Calculated properties

At the r2SCAN level, the (010) face of magnesium gold fluoride MgAu2F8 [P21/c, No. 14] (F termination above AuF2 (out of AuF3), F (out of AuF3) and Mg, from the bulk band edges) shows an ionization potential of 8.88 eV.